compound, symmetry, case, theory, remark, surface energy [J/m²]
ordered Hg0.25Cd0.75Te, "P-43m, cubic", (100) surface plane, r2SCAN+rVV10, -, 0.3
SnNiTh, "F-43m, cubic", "(100) surface plane, ISPIN = 1", r²SCAN, may be polar, 1.3
potassium gadolinium double molybdate, "Pbcn, orthorhombic", (010) surface plane, r²SCAN, -, 0.2
La2Sb, "I4/mmm, tetragonal", (001) surface plane, r²SCAN, -, 0.7
ordered BeSn0.875Ge0.125As1.5P0.5, "P1, triclinic", (210) surface plane, r²SCAN, -, 0.9
lanthanum dodecaboride, "Fm-3m, cubic", (100) surface plane, r²SCAN, -, 2.6
Co3Pd5, P4/mmm, (102) surface, RPBE, -, 1.4
Zn2Ge3O8, "P4332, cubic", (100) surface plane, r²SCAN, -, 1.2
In15Ir32SiB32, "C2/m, monoclinic", (20-1) surface plane, r²SCAN, -, 1.7
stannite ZnCu2SiTe4, -, (001) surface plane, r2SCAN+rVV10, -, 0.5
AlSn7O16, Immm, (010) surface, r²SCAN, -, 1.0
gadolinium zirconate pyrochlore, -, (111) surface plane, r²SCAN, -, 1.1
Rb8Na16TaSb7Se32, I-42m, (100) surface, r²SCAN, -, 0.3
Pd5Te6, "C2/m, monoclinic", (021) surface plane, r²SCAN, -, 0.3
AlGa2Hf2, "Fdd2, orthorhombic", (011) surface plane, r²SCAN, -, 1.9
Ba6Pd2Ag, P-31m, (10-11) surface, r²SCAN, -, 0.4
Nb3TiO6, "R-3, rhombohedral", (10-11) surface plane, r²SCAN, -, 0.9
ScLaSe3, "Pnma, orthorhombic", (100) surface plane, r²SCAN, -, 0.4
Cr12Ba17NaS36, "C2, monoclinic", (201) surface plane, r²SCAN, -, 0.6
Al3GaW3Ge2, "C2, monoclinic", (201) surface plane, r²SCAN, -, 1.9
Zn6Au4Ba, "P-6m2, hexagonal", (11-20) surface plane, r²SCAN, -, 0.8
SnHgK2Te4, "I-42m, tetragonal", (110) surface plane, r²SCAN, -, 0.2
Hf4GaN3, "P63/mmc, hexagonal", (10-10) surface plane, r²SCAN, -, 1.9
Sn4Ir3, "Pnma, orthorhombic", (011) surface plane, r²SCAN, -, 1.0
Hf2Mo2C3, C2/m, (101) surface, r²SCAN, -, 2.2
AlCu2BS4, "I-4, tetragonal", (101) surface plane, r²SCAN, -, 0.5
trichromium dicarbide, "Cmcm, orthorhombic", "(130) surface plane, ISPIN = 1", r2SCAN+rVV10, -, 2.4
Ga2Au2Sb, "P63/mmc, hexagonal", (20-21) surface plane, r²SCAN, -, 0.6
BiSbTeSe2, "R3m, rhombohedral", (0001) surface plane, r2SCAN+rVV10, -, 0.2
SnHgLi2Se4, "Pc, monoclinic", (100) surface plane, r2SCAN+rVV10, -, 0.4
PdCaTeO6, "P-31c, trigonal", (0001) surface plane, r²SCAN, may be polar, 1.8
ordered HgSe0.5S0.5, "P-4m2, tetragonal", (102) surface plane, r2SCAN+rVV10, -, 0.3